Q: What does Boltzmann equation in r²SCAN+rVV10 give for HgTe (F-43m) (temperature: 300)?
A: The mean phonon Γ/ω at 300 K (r2SCAN BTE) is 10.47 %.

Task: estimate the Boltzmann equation in r²SCAN+rVV10 result for calcium zinc selenide (Ca4ZnSe5) (R3m).
Answer: mean phonon Γ/ω at 300 K (r2SCAN BTE) 9.84 %